DFT results

crystal	symmetry	method	result
Mo3Zn2N	No. 213	r²SCAN	elongation of the equilibrium morphology 1; flatness of the crystal's equilibrium form 1; area-weighted mean surface energy from the Wulff construction 2.251 J m⁻²; formation energy ΔE_f for a 5 nm crystallite 0.018 eV/atom; Wulff crystal sphericity 0.98
SbTe3	P4/mmm	r2SCAN+rVV10	elongation of the equilibrium morphology 1; flatness of the crystal's equilibrium form 1.254; Wulff area fraction of the main facet family 37 %; area-weighted mean surface energy from the Wulff construction 0.28 J m⁻²; formation energy ΔE_f for a 5 nm crystallite 0.111 eV/atom; Wulff crystal sphericity 0.96